Computed values

Compound; Symmetry; Case; Method; Remark; Result
MgO; Fm-3m; N on O's site, charge +1, 2 unpaired electrons, no free-carrier scattering; PBEsol (partly with r²SCAN force constants) + T-matrix and Boltzmann transport; "the same calculation in r2SCAN missed its lab check on dopants that give free carriers; the defect's scattering is probably a little low; leaves out scattering by the defect's spin or reorientation; sensitive to a small gap between the defect's levels"; "k_L (300 K, defect conc. 1e17 cm⁻³) 54.2 W/m·K; κ_L at room temperature with 1 × 10¹⁸ defects/cm³ 53.8 W/m·K; κ_ph (T = 300 K, n_def = 1 × 10¹⁹ cm⁻³) 50.8 W/m·K; lattice contribution to the thermal conductivity at room temperature with 1 × 10²⁰ defects per cm³ 36.3 W/m·K; lattice thermal conductivity (LTC) with 1 × 10^21 defects/cm^3 at room temperature 13.4 W/m·K"
gaseous C2H⁻; -; singlet, anion of: ethynyl radical; ωB97X-D3(BJ); -; "net Hirshfeld charge on the carbon atom carrying no hydrogen atoms -0.60 e; CH group charge (Hirshfeld) -0.40 e"
4H-SiC; P6₃mc; Zn_Si, 4H polytype, charge +1, spin 3/2, on the hexagonal site of Si, about C3v symmetry, nucleus: Si with 4 C at 1.87 to 1.89 Å, 1.87 Å from the atom with the most spin, mean of 6 alike; PBEsol on HSE06 geometries; the isotropic part lacks core polarization; "²⁹Si isotropic hf coupling (A_xx + A_yy + A_zz)/3 4.59 MHz; ²⁹Si anisotropic HFCC A_aniso (A∥ = A_iso + 2A_aniso) -0.51 MHz"
monoclinic HfO₂; P2₁/c; v_O-La_Hf associate, oxygen site having 3 hafnium neighbours, mean distance 2.08 Å, excess of spin-up over spin-down worth 1 μB at charge +2 and 0 μB at charge +1; HISS; such values missed their lab check; vertical optical emission energy, conduction band to defect, charge +2 before capture 4.38 eV
amorphous In-Ga-Zn oxide (In:Ga:Zn = 3:1:2); -; O atom (bonded to 3 In and 1 Ga at 1.88 to 2.42 Å), defect-free, quenched sample 6; LAK on r²SCAN geometries; "such values missed their lab check; a learned potential made the glass"; ¹⁷O quadrupolar coupling constant C_Q 2.63 MHz
reaction Ni(N₂)(g) → Ni(g) + N₂(g); -; -; ωB97M-V//ωB97X-D3(BJ); "not checked against measurements; unsure, as CCSD(T) disagrees"; bond dissociation energy D_0 0.23 eV
a-InGaZnO₄ (cooling rate 3 K/ps); -; "Ga atom (bonded to 4 O; 2.51 Å from the defect) at interstitial H (charge -1; as a hydroxyl; nearest metals Ga at 2.4 Å, Ga at 2.5 Å, Zn at 2.5 Å, Ga at 2.8 Å and In at 2.8 Å)"; r²SCAN; "such values missed their lab check; a learned potential made the glass; the structure isn't a minimum in HSE06; metals trap two of the electrons, and in HSE06 such forms are almost never as stable as charge +1; includes a lasting rearrangement of the glass; the sign means little, as η is near 1"; "⁷¹Ga quadrupolar coupling constant C_Q -12.9 MHz; asymmetry parameter η of the electric field gradient tensor 0.91"
an isolated pair of neutral Mg and La atoms; -; lowest electronic state found, classical scattering by the repulsive part of the potential, by centre-of-mass energy; scalar-relativistic LDA; not checked against measurements; "elastic momentum-transfer cross section Q_m at 100 eV 4.25 Å²; elastic momentum-transfer cross section Q_m at 300 eV 2.33 Å²; elastic momentum-transfer cross section Q_m at 1000 eV 1.17 Å²; elastic momentum-transfer cross section Q_m at 3000 eV 0.553 Å²"
TaC; Fm-3m; Ni migration by the vacancy mechanism, on C's site, paired with a vacancy of C; optB86b-vdW on r²SCAN geometries; not checked against measurements; solute–vacancy binding energy (positive = attractive) 0.08 eV
non-crystalline SiCN hydrogenated to 21 at.% H (cell formula Si₄₆N₃₂C₂₆H₂₈); -; reaction Si-C + NH3 → Si-NH2 + H-C of one molecule with one Si-C bond, bond with min. E_TS among those tested; rev-vdW-DF2 on r²SCAN+rVV10 geometries; "barely checked against measurements; the glass is a bond-switching model; this glass's gap and easiest reactions may be those of defects; probably about 0.2 eV too low, to judge by coupled cluster on molecules"; energy barrier relative to the most stable pre-reaction complex at the bond 0.68 eV
Σ51 (551)[1-10] symmetric tilt grain boundary in fcc Au; -; -; LAK + Landauer transport; "the same calculation in r2SCAN missed its lab check; a lower structure may exist"; "AR 0.147 fΩ m²; 1 − T̄ (T̄ = mean electron transmission probability) 11.7 %; G/A (Landauer) 0.7950 ×10¹⁵ S/m²"
α-quartz SiO2; P3221; Ga on Si's site next to N on O's site, charge 0, spin 1, about C1 symmetry, nucleus: Si with 3 O at 1.59 Å and 1 N at 1.77 Å, 1.77 Å from the atom with the most spin; PBEsol on HSE06 geometries; the isotropic part lacks core polarization; "²⁹Si isotropic hf coupling (A_xx + A_yy + A_zz)/3 26.0 MHz; ²⁹Si anisotropic HFCC A_aniso (A∥ = A_iso + 2A_aniso) -0.74 MHz"
otherwise H-covered Si(001)-2×1; -; reaction H* + Br* → HBr(g) (recombinative desorption) at the two atoms of one dimer (Si-H and Ge-Br), 2.36 nm² cell; ωB97M-V//r²SCAN+rVV10; not checked against measurements; "reaction energy with products at infinite separation 2.78 eV; reaction energy with products still adsorbed 2.52 eV; desorption energy of the volatile product 0.26 eV"
orthorhombic HfGa; Pbcm; r2SCAN-optimized geometry, lattice parameters a > b > c; r²SCAN with spin–orbit coupling; -; v_F (Fermi-surface average) 3.21 ×10⁵ m/s
single Zn atom on free-standing graphene with a six-atom vacancy (one ring removed) whose 6 edge atoms are each terminated by one H; -; TS for passing through the sheet; r²SCAN+rVV10; -; "out-of-plane distance from the centre plane of the sheet 0.00 Å; atoms-in-molecules (AIM) charge on Zn 0.19 e; Hirshfeld magnetic moment of Zn 0.00 μ_B; spin moment of the whole cell (N↑ − N↓) 0 μ_B; minimum Zn–H separation 2.03 Å; deformation energy, E_def, of the 2D sheet 0.61 eV"
aqueous-phase Si–H scission of Si(OH)₃-H by the HF₂⁻ ion; -; 1 M etchant, 3 more waters treated explicitly, associative channel; LC-ωPBE-D3(BJ)/SMD//B3LYP-D4; this method missed its lab check; "free energy of activation ΔG_act (25 °C, max. rise from reactants or any prior minimum) 63.9 kJ/mol; per-bond log10 TST rate (rate in s⁻¹) for 1 M etchant at T = 25 °C 1.6"
Si-terminated IrSi(011) slab (axes b < a < c) carrying adsorbed CH₃Cl; -; -; RPBE//rev-vdW-DF2; the same calculation in rev-vdW-DF2 missed its lab check; "adsorption energy ΔE_ads (exothermic negative) 0.06 eV; formation energy relative to CH₄(g), HCl(g) and H₂(g) 0.99 eV"
Co_2/graphene; -; lowest-energy isomer identified, without surface reaction; r²SCAN+rVV10; this method missed its lab check; "binding energy per atom relative to isolated adatoms (positive = bound) 0.93 eV; E_(N−1) + E_1 − E_N (adsorbed clusters and isolated adatom) 1.87 eV; E_b/n relative to isolated gas-phase atoms (positive = bound) 1.74 eV"
asymmetric 48.2° grain boundary (5 -7 1)/(-1 -1 1) (Σ15) in fluorite NiSi2; -; -; LAK + Landauer transport; "the same calculation in r2SCAN missed its lab check on pure metals' clean boundaries; a form of nearly equal energy has another resistance"; "AR 4.48 fΩ m²; 1 − T̄ for electrons incident from the (5 7̄ 1) grain (T̄ = mean transmission probability) 70.0 %; 1 − T̄ for electrons incident from the (1̄ 1̄ 1) grain (T̄ = mean transmission probability) 71.4 %; G/A (Landauer) 0.1577 ×10¹⁵ S/m²"
gas-phase dissociative ionization e⁻ + Zn(Me-amd) → Zn⁺ + Me-amd + 2 e⁻; -; Me-amd: N,N'-dimethylacetamidinato; PBE0-D3(BJ)//ωB97X-D3(BJ); not checked against measurements; thermochemical threshold at 0 K 10.46 eV
diffusion of the interstitial H along the (211) twin boundary in C11b WSi2; -; -; GGA-PBEsol; not checked against measurements; energy of the defect at the boundary minus that of the same defect in bulk WSi₂ -0.87 eV
OH-terminated amorphous Al₂O₃ (7.2 OH nm⁻²); -; "reaction O-H* + MoOCl4 → O-MoOCl3* + HCl at a full inhibitor layer of aniline (bound by aniline + OH* → C6H6N* + H2O; 4.5 per nm²), 1.11 nm² supercell, gas pressure 10 Pa"; transition-state theory on optB88-vdW//r²SCAN+rVV10; "not checked against measurements; from a constrained structure, not a true saddle; one patch of a glass that a learned potential made; the adsorbed precursor is ionized, so this holds only at about one per cell; the slab has a lower form; with estimated vibrations"; "lg(r_net / s⁻¹) per site, competing pathways excluded, T = 250 °C -24.6; lg(r_net / s⁻¹) per site, competing pathways excluded, T = 400 °C -19.2; lg(r_net / s⁻¹) per site, competing pathways excluded, T = 550 °C -15.8"
the product complex of the gas-phase ligand exchange SiF4 + AlH3 → SiHF3 + AlH2F; -; singlet; ωB97M-V//ωB97X-D3(BJ); not checked against measurements; H − H(separated reactants) at 298 K -84.0 kJ/mol
sinoite (Si₂N₂O); -; B_Si, charge +1, spin 1, about C1 symmetry, nucleus: Si with 1 O at 1.61 Å and 3 N at 1.70 to 1.82 Å, 3.4 Å from the atom with the most spin, mean of 2 alike; HSE; -; "site spin magnetisation (Voronoi-cell integration) -0.004 electrons; s-projected spin magnetization within the atom's PAW sphere -0.003 electrons; N_p↑ − N_p↓ in the atom's PAW sphere -0.009 electrons; d-orbital spin population in the atom's PAW sphere 0.002 electrons"
magnesium at the coincidence-lattice interface of rhodium (111) with the aluminum-terminated (0001) face of α-phase Al₂O₃; -; solute at its lowest-energy site, one per 0.75 nm², with Al₂O₃ strained -2.2% and -2.2% to fit a 3:1 surface-cell match at 30° rotation; r²SCAN; "an idealized interface, with no sites tried inside the Al2O3; a lower structure may exist; a lower, rearranged form isn't counted; the host has moments that may be an artifact"; "distance from the Mg solute to the nearest O atom 2.09 Å; distance from the Mg solute to the nearest Al atom 2.61 Å; distance from the Mg solute to the nearest Rh atom 2.61 Å; Mg solute charge from Bader analysis 1.63 e; Mg solute Voronoi volume 13.9 Å3"
reaction RhCp(CO)2(g) + 23/6 O3(g) → Rh(s) + 2/3 CpH(g) + 5/3 CO2(g) + 2 CO(g) + 23/6 O2(g) + 1/2 H2O(g); -; -; ωB97M(2) with measured sublimation enthalpies; the same calculation in ωB97M-V missed its lab check; enthalpy of reaction at 298 K -14.46 eV
the (20-25)[1-210] symmetric tilt grain boundary in hcp Os; -; -; r²SCAN; "a lower structure may exist; may depend on the cell's size"; radius of the largest interstitial hole, to the nearest nucleus 2.12 Å
HN(CH3)2 adsorbed on W(110); -; -; optB88-vdW//rev-vdW-DF2; the same calculation in rev-vdW-DF2 missed its lab check; "adsorption energy ΔE_ads (exothermic negative) -1.43 eV; formation energy relative to CH₄(g), NH₃(g) and H₂(g) 0.45 eV"
BHOC(CH₃)(CHC(CH₃)(O))(ads) → BOC(CH₃)(CHC(CH₃)(O))(ads) + H(ads) on Mo(321); -; -; rev-vdW-DF2; -; "B-H bond length in the transition state (breaking bond) 1.79 Å; ν_imag of the transition state (magnitude, slab frozen) 594 cm⁻¹; net Bader charge of the adsorbate at the transition state -1.77 e; ZPE difference between transition state and initial state -0.10 eV"
Si(100)-2×1 covered by NH₂ and H (one each per dimer), same-side NH₂ arrangement along the dimer row; -; reaction N-H* + HfCl4 → N-HfCl3* + HCl (first ligand exchange), 1.18 nm² surface cell; r²SCAN+rVV10; -; d_Hf-N (new bond, final state) 1.99 Å
oxygen vacancy near the a-Al₂O₃/a-InGaZnO₄ interface; -; 6.4 Å into the a-InGaZnO₄ from interface 1; HISS; "one site in one model; a metastable level in HSE06; the glass itself may hold the carrier; the same calculation in HSE06 missed its lab check"; defect level (+1/0) above E_V of a-InGaZnO₄ 2.87 eV
gas-phase ion-pair dissociation e⁻ + PtF₆ → PtF₅⁺ + F⁻ + e⁻; -; -; PBE0-D3(BJ)//ωB97X-D3(BJ); not checked against measurements; thermochemical threshold at 0 K 11.85 eV